First-principles data

Ru$_2$Ca$_2$O$_7$ (I4$_1$/amd), substitutional Zn on the Ru site ($\mathrm{Zn_{Ru}}$), sublattice concentration 1/8 by r2SCAN => density of electronic states g(E) within roughly 0.4 eV on either side of the Fermi level 0.683 states/eV per atom